Compound, Case, Method, Remark, Stable charge state across the Si0.75Ge0.25 band gap [e]
SiO2 on Si0.75Ge0.25(001) strained to the silicon lattice, "Si dangling bond (backed by two Si and one Ge, a model of the Pb1 centre) with added NH2 near the interface, depth in Si0.75Ge0.25 = 1.0 Å, relative to interface 1", HISS, one site in one model; shallow levels aren't counted; a lower structure may be missing; the passivant also bonds to other atoms; its depth differs with its charge, 0.00